Na7O2At3 (I4/mmm) by r²SCAN -> mean Bader basin volume (Na) 9.7 Å³, mean Bader basin volume (O) 23.1 Å³, mean Bader basin volume (At) 58.1 Å³